Computed values

At the GW (G0W0@r²SCAN) level, Al2SiO4F2 (Pnma) shows a calculated least direct gap of 10.05 eV, a quasiparticle weight at valence top of 0.83 and a quasiparticle weight at conduction bottom of 0.87. According to DFT-HSE06, Rb2Sn3Br8 (C2/m) has a calculated least direct gap of 3.38 eV, a calculated band gap with spin-orbit coupling of 3.21 eV and a calculated least direct gap with spin-orbit coupling of 3.32 eV. According to DFT-HSE06, Sn2CaP2 (P63/mmc) has a calculated least direct gap of 1.62 eV, a calculated band gap with spin-orbit coupling of 0.79 eV and a calculated least direct gap with spin-orbit coupling of 1.60 eV. At the DFT-HSE06 level, SnZn3F8 (Cm) shows a calculated least direct gap of 5.50 eV, a calculated band gap with spin-orbit coupling of 5.00 eV and a calculated least direct gap with spin-orbit coupling of 5.49 eV. According to GW (G0W0@r²SCAN), CoGa2S4 (I-4) has a calculated least direct gap of 2.65 eV, a calculated band gap with spin-orbit coupling of 2.45 eV, a quasiparticle weight at valence top of 0.68 and a quasiparticle weight at conduction bottom of 0.67. According to DFT-HSE06, Cd2Rb2Si2O7 (P-31m) has a calculated least direct gap of 4.69 eV and a calculated band gap with spin-orbit coupling of 4.25 eV. According to DFT-HSE06, C11H13BrN2O (P21) has a calculated least direct gap of 4.99 eV and a calculated band gap with spin-orbit coupling of 4.92 eV. At the DFT-HSE06 level, FeGeSbO6 (P42nm) shows a calculated least direct gap of 3.50 eV and a calculated band gap with spin-orbit coupling of 3.50 eV. At the DFT-HSE06 level, C14H20FNOS (P21) shows a calculated least direct gap of 4.83 eV and a calculated band gap with spin-orbit coupling of 4.81 eV. At the DFT-HSE06 level, Co5Te4O12Cl2 (C2/c) shows a calculated least direct gap of 4.08 eV and a calculated band gap with spin-orbit coupling of 4.06 eV. According to DFT-HSE06, RbCsGeSe2S (C2/m) has a calculated least direct gap of 3.00 eV and a calculated band gap with spin-orbit coupling of 2.94 eV. At the DFT-HSE06 level, C10H12CdN4O4 (P-1) shows a calculated least direct gap of 4.93 eV and a calculated band gap with spin-orbit coupling of 4.93 eV.